Calculated properties

PBEsol predicts that Ga2InSe4 (P-42m, tetragonal) has a density of states within about 0.2 eV of the Fermi energy of 0.356 states/eV per atom.
PBEsol gives ordered RbAu3Sn0.5Ge0.5 (R3m, rhombohedral) a density of states within about 0.2 eV of the Fermi energy of 0.183 states/eV per atom.